Calculated properties

[r2SCAN+rVV10] clean (111) surface of copper, inhibitor layer of hexafluoroacetylacetone (enol) (bound by Hhfac → C5HO2F6* + ½ H2), 0.7 molecules per nm² in a 1.48 nm² surface cell: work function = 4.74 eV
[rev-vdW-DF2] the reaction AlH(CH3)2Br* → AlH(CH3)Br* + CH3* on Al-terminated Al3Ta(110) (remark: this method missed its lab check; the barrier may be too low, as DFT didn't follow the whole path): activation barrier from the adsorbed reactant = 0.50 eV
[r2SCAN meta-GGA] In-Ga-Zn oxide (amorphous, 5:1:6 metal atomic ratio), Zn atom (with a share of the trapped electrons; neighbours O at 1.97, 1.97 and 2.00 Å; nearest metal In at 2.56 Å; 2.48 Å from the defect) at an O vacancy holding one H (charge -1; as H on metal; the missing O was bonded to 2 In and 2 Zn; nearest metals Zn at 1.9 Å, In at 2.1 Å, In at 2.1 Å, Zn at 2.5 Å and In at 3.2 Å) (remark: a learned potential made the glass; it may ionize in a larger cell; metals trap two of the electrons, and in HSE06 such forms are almost never as stable as charge +1): gain of s electrons in the atom's sphere (relative to the same atom without the defect) = 0.05
[HSE06 on r2SCAN geometries] a-Ga-Zn-O (cation ratio Ga:Zn = 2:1), Ga atom (neighbours O at 1.81, 1.86, 1.91 and 1.92 Å; nearest metal Ga at 2.78 Å; 2.18 Å from the defect) at an O vacancy (charge +2; the missing O was bonded to 3 Ga; nearest metals Ga at 2.2 Å, Ga at 2.2 Å, Ga at 2.8 Å, Ga at 3.3 Å and Zn at 3.4 Å) (remark: such values missed their lab check; a learned potential made the glass; includes a lasting rearrangement of the glass): quadrupole coupling C_Q of ⁷¹Ga = 39.9 MHz, field-gradient asymmetry η = 0.47
[PBE0-D3(BJ)/SMD//B3LYP-D4] breaking of the Si-C bond in a cluster model of SiC or SiCO, Si(OH)3-CH(SiH3)2, through acid hydrolysis with H3O⁺ in water, 3 more waters included explicitly, 1 mol dm⁻³ etchant, proceeds dissociatively (remark: this method missed its lab check; probably too high, as the hydronium must stay beside the bond): Gibbs energy of the reactant complex relative to the separated reactants (25 °C) = 21.6 kJ/mol, Gibbs energy of the first transition state relative to the separated reactants (H transfer, 25 °C) = 167.4 kJ/mol, Gibbs energy of the first intermediate relative to the separated reactants (with the bond whole, 25 °C) = 149.6 kJ/mol, Gibbs energy of the second transition state relative to the separated reactants (Si-C breaks, 25 °C) = 158.2 kJ/mol, Gibbs energy of the second intermediate relative to the separated reactants (with the bond broken and nothing in its place, 25 °C) = 118.0 kJ/mol, Gibbs energy of the product complex relative to the separated reactants (25 °C) = -40.6 kJ/mol
[r2SCAN+rVV10//rev-vdW-DF2] MoI2 adsorbed on Mo(321) (remark: the same calculation in rev-vdW-DF2 missed its lab check; some starts fell apart, so it may be short-lived): formation energy (against Mo(s), HI(g) and H2(g)) = -5.41 eV
[LAK on r2SCAN geometries] In-Ga-Zn oxide (amorphous, 1:1:4 metal atomic ratio), Zn atom (bonded to 4 O; 3.83 Å from the defect) at an O vacancy holding two H (charge 0; as two H on metals; the missing O was bonded to 4 Zn; nearest metals Zn at 1.9 Å, Zn at 2.0 Å, Zn at 2.1 Å, Zn at 2.1 Å and Zn at 3.7 Å) (remark: such values missed their lab check; a learned potential made the glass; includes a lasting rearrangement of the glass): quadrupole coupling C_Q of ⁶⁷Zn = 21.6 MHz
[ωB97M-V//ωB97X-D3(BJ)] gaseous SbCl(NHMe), name: chloro(methylamido)antimony (remark: not checked against measurements): adiabatic electron affinity = 1.54 eV
[HSE06 ΔSCF] fully strained Al0.25Ga0.75N on (0001) GaN, Ga atom (bonded to 3 N at 1.88 Å; 2.0 Å from the defect's centre; 3.5 Å into the GaN from the interface at the N face (000-1) of GaN) at interstitial H (charge +1; 5.4 Å into the GaN from the interface at the N face (000-1) of GaN) in a stack (remark: atoms' shifts narrowly missed their lab check; one small model of the interface; the alloy is an ordered stand-in): core-level Ga 2p binding-energy shift (relative to the same atom without the defect) = 1.15 eV
[DFT (PBEsol)] polar orthorhombic (Pca21) ZrO2 with Sn on 12.5% of the cation sites, stress-free, one quasi-random Zr28Sn4O64 cell, uniform polarization reversal with the polar and spacer layers swapping roles (remark: the same calculation in r2SCAN+rVV10 missed its lab check; another path to the same state is lower; real films switch at far lower fields): intrinsic coercive field from the path's steepest slope (forward) = 10.8 MV/cm, intrinsic coercive field from the path's steepest slope (backward) = 10.9 MV/cm
[r2SCAN meta-GGA] Ta at the Σ11 (113)[1-10] symmetric tilt grain boundary of fcc Ir, replacing iridium 2.3 Å from the grain-boundary plane, one solute atom for every 0.86 nm² (remark: this method missed its lab check): segregation energy from a substitutional site in bulk Ir (negative if bound) = -0.04 eV
[r2SCAN ΔSCF on HSE06 geometries] amorphous Al2O3 film on amorphous InGaZn4O7, Al atom (bonded to 4 O at 1.76 to 1.77 Å; 5.2 Å into the amorphous Al2O3 from the interface) in a stack (remark: atoms' shifts narrowly missed their lab check; one small model of the interface; the frozen core made Al's shifts 12% off in test molecules): core-level Al 2p binding-energy shift (relative to the mean line inside the amorphous Al2O3) = 0.21 eV
[PBEsol ΔSCF on HSE06 geometries] amorphous Al2O3 film on amorphous Si3N4, Al atom (bonded to 4 O at 1.72 to 1.82 Å; 5.3 Å into the amorphous Al2O3 from the interface) in a stack (remark: atoms' shifts narrowly missed their lab check; one small model of the interface; the frozen core made Al's shifts 12% off in test molecules): core-level Al 2p binding-energy shift (relative to the mean line inside the amorphous Al2O3) = -0.22 eV, initial-state part of the Al 2p shift (relative to the mean line inside the amorphous Al2O3) = -0.31 eV, final-state (screening) part of the Al 2p shift (relative to the mean line inside the amorphous Al2O3) = 0.09 eV
[rev-vdW-DF2] adsorbed antimony cluster of 5 atoms on single-layer MoS2, unreacted with the surface (remark: the same calculation in r2SCAN+rVV10 missed its lab check): energy of the heaped or upright form less the flat-lying form = -0.79 eV
[r2SCAN-D4//ωB97X-D3(BJ)] gas-phase dissociative ionization e⁻ + HMe-amd → CH3NHC(CH3)NCH2 + H⁺ + 2 e⁻, parent molecule: N,N'-dimethylacetamidine: thermochemical threshold energy at 0 K = 17.02 eV
[LAK + Boltzmann transport with a constant mean free path] β-IrSn4, r2SCAN-optimized geometry (remark: the same calculation in r2SCAN missed its lab check): ordinary weak-field Hall coefficient at 295 K (negative if electron-like) (field along a) = 5.13 ×10⁻¹⁰ m³/C, ordinary weak-field Hall coefficient at 295 K (negative if electron-like) (field along c) = 2.82 ×10⁻¹⁰ m³/C, ordinary weak-field Hall coefficient at 295 K (negative if electron-like) (averaged over directions) = 4.36 ×10⁻¹⁰ m³/C